Within Boltzmann equation in PET-MAD, on a structure that the potential relaxed and DFT didn't, AlPSSi$_6$Zn in Pmn2$_1$, #31 (temperature: 300, grain: 20) is found to have a direction-averaged lattice thermal conductivity at 300 K from the phonon BTE with a machine-learning interatomic potential of 22.06 W/m-K, a maximum directional lattice thermal conductivity κ$_{lat}$ at T = 300 K (BTE with MLIP force constants) of 28.22 W/m-K, a Boltzmann-transport lattice thermal conductivity κ$_l$ along the poorest-conducting direction at 300 K from a machine-learned force field of 16.17 W/m-K, a lattice thermal conductivity anisotropy ratio κ$_{max}$/κ$_{min}$ at 300 K (BTE, machine-learned potential) of 1.75, an orientation-averaged phonon thermal conductivity at 300 K excluding phonon-isotope scattering (BTE with MLIP force constants) of 22.90 W/m-K and a mean relative phonon linewidth at 300 K (BTE, machine-learning potential) of 0.59 %. AlFeH$_2$O$_4$ in Pmn2$_1$, #31 (temperature: 300) was studied in r²SCAN+rVV10, where its four-phonon contribution to the total scattering rate of heat-carrying phonons at 300 K (BTE, r2SCAN) equals 7.5 % and its mean free path above which phonons carry half of the heat at 300 K (Boltzmann transport, r²SCAN) equals 46.8 nm. Within PBEsol, AgCdCu$_4$Se$_4$Sn$_2$Te$_4$ in P-42m, #111 is found to have a shear modulus of 17 GPa and a Young's modulus (Y) of 48 GPa. Cs4Mg3Hg3Te8 in C2 was studied in r²SCAN+rVV10, where its formation energy from the elements equals -0.93 eV/atom.